DFT results

Compound; System; Functional; Remark; Result
a-Al₂O₃ (7.2 OH/nm²); "reaction O-[C3H9Si]* + GaCl3 → O-GaCl2* + [C3H9Si]Cl at a full inhibitor layer of (dimethylamino)trimethylsilane (bound by SiMe3(NMe2) + H* → SiC3H9* + C2H7N; 2.7 per nm²), lateral cell area: 1.11 nm²"; r2SCAN+rVV10; "one patch of a glass that a learned potential made; the slab has a lower form"; "q_Bader of the reacting O atom at the transition state -1.47 e; q_Bader of the reacting Si atom at the transition state 2.89 e; q_Bader of the reacting Ga atom at the transition state 1.73 e; q_Bader of the reacting Cl atom at the transition state -0.67 e"
(101) surface of α-cristobalite SiO₂ with a single-silanol density of 4.9 nm⁻²; "C atom (in C12H15HfO; bonded to 3 C and Hf; one of 2 alike) of the adsorbed product of the step O-Hf(MeCp)2(OMe)* + H2O → O-Hf(MeCp)2(OH)* + MeOH (earlier: Hf(MeCp)2Me(OMe) binds at O-H and loses Me as CH4), θ = 0.61 nm⁻²"; r2SCAN ΔSCF on r2SCAN+rVV10 geometries; "not checked against measurements; the product may have lower forms"; "core-level C 1s binding-energy shift (relative to C bonded to 3 C and Hf in gaseous Hf(MeCp)2Me(OMe)) 0.52 eV; initial-state part of the C 1s shift (relative to C bonded to 3 C and Hf in gaseous Hf(MeCp)2Me(OMe)) 1.04 eV; final-state (screening) part of the C 1s shift (relative to C bonded to 3 C and Hf in gaseous Hf(MeCp)2Me(OMe)) -0.52 eV"
Ni(CH2CHCH2)Cp adsorbed on Al/Ni-terminated NiAl(110) precovered with 2.1 CH2CHCH2 per nm²; simulation cell of 0.94 nm² in the surface plane; RPBE//rev-vdW-DF2; the same calculation in rev-vdW-DF2 missed its lab check on clean surfaces; "formation energy (against Ni(CH2CHCH2)Cp(g)) 0.39 eV; adsorption energy relative to that on the clean surface (positive = destabilized) 0.21 eV"
InGaZnO₄ in the amorphous state; "Zn atom (bonded to 4 O; 3.84 Å from the defect) at interstitial H (charge +1; as a hydroxyl; nearest metals Ga at 2.4 Å, Zn at 2.6 Å, Ga at 2.6 Å, Ga at 3.1 Å and Zn at 3.1 Å)"; r²SCAN; "such values missed their lab check; a learned potential made the glass"; "⁶⁷Zn quadrupole coupling constant (C_Q) 15.8 MHz; EFG asymmetry parameter η 0.80"